First-principles data

r²SCAN predicts that Cu substituting for Au in Ca2AuAg (Fm-3m) (1 in 8) has a lattice parameter a of 7.270 Å, a doped-site bond distance d_avg, averaged over the 8 nearest neighbours of 3.148 Å and a change in cell volume per atom of -0.178 %.

HSE06 gives Ti2TaSi6(001) surface (C222, orthorhombic) (13.1 Å thick film) a vacuum work function of 3.85 eV.

r²SCAN gives a neutral missing Ga atom (VGa) (next to 1 Ga and 1 Pt) in Y3PtGa3 (P-1, triclinic) (relative to the pure elements, supercell of 28 atoms) an energy of formation of 2.56 eV.

TPSS predicts that Pb substituting for La (site 2 of 2) in La2W2O9 (P-1) (1 in 4) (remark: doubtful: it includes the strain energy of another functional's geometry) has a substitutional energy of 7.77 eV.